Computed values

an uncharged 180° domain wall in an NbOI2-type monolayer of NbOI2, at +2% strain along the metal-oxygen chain axis with the other axis held, started between two pairs of chains, two walls per 4 cells by DFT-LDA (remark: not checked against measurements; the wall may be at a saddle, and functionals differ widely) -> DW energy EDW (negative if the striped state is preferred) -0.04 meV/Å, wall width (from the steepest gradient between rows) 4.3 Å, max. polar off-centering between DWs divided by the monodomain value 0.99